Calculated properties

| formula | space group | case | method | volume per atom [Å³ per atom] |
|---|---|---|---|---|
| Mg2RhAl3 | R-3m | at 5 GPa | r²SCAN+SOC | 16 |